At the r2SCAN level, the orthorhombic Y3Cu4Si4(001) surface in Immm (terminated by half a plane of Y, with 2 Cu beneath) shows an E_vac − EF of 3.25 eV.
According to r2SCAN, the tetragonal Sc3Hf2Si4(001) surface in P41212 (Sc-terminated, with Sc and Si beneath) has an E_vac − EF of 3.16 eV.
In experiments on TiO (phase not stated), the work function is 4.7 eV (photoemission spectroscopy). According to r2SCAN, the (001) surface of α-TiO in C2/m (ending in TiO over Ti) has an E_vac − EF of 3.11 eV.
According to r2SCAN, the (011) surface of AgPS in Pnma (ending in Ag over P) has an E_vac − EF of 5.33 eV.
At the r2SCAN level, the orthorhombic La3Pd5Si(010) surface in Imma (LaPdSi-terminated, with 2 Pd beneath) shows an E_vac − EF of 3.48 eV.
At the r2SCAN level, the orthorhombic Zr2CuZn3(001) surface in Pmm2 (Zn-terminated, with Zr and Cu beneath) shows an E_vac − EF of 4.65 eV.
According to r2SCAN, the cubic CuZr2S4(100) surface in Fd-3m (Cu-terminated, with Zr2S4 beneath) has an E_vac − EF of 4.11 eV.
According to r2SCAN+rVV10, the monoclinic Ba2PdAs2(100) surface in C2/m (Ba-terminated, with As beneath) has an E_vac − EF of 2.51 eV.
According to r2SCAN, the orthorhombic RhAsS(001) surface in Pca21 (S-terminated, with Rh beneath) has an E_vac − EF of 4.96 eV.
According to r2SCAN, the orthorhombic CuPdRhS4(101) surface in Imma (Rh-terminated, with Cu beneath) has an E_vac − EF of 4.27 eV.
At the r2SCAN+rVV10 level, the (0001) surface of Bi10Se3 in R-3m (ending in Bi over Bi, Bi, Bi and Se) shows an E_vac − EF of 4.16 eV.
At the r2SCAN level, the hexagonal Ag3F4(10-10) surface in P63/m (Ag-terminated, with AgF2 beneath) shows an E_vac − EF of 5.98 eV.